Calculated properties

Calculations on C54-TiSi2 (+3% uniaxial deformation along [001]) with PET-OMAD-S (machine-learned potential) yield an E_strained − E_unstrained of 12.07 meV atom⁻¹ and a uniaxial normal stress (compression negative) of 9.070 GPa.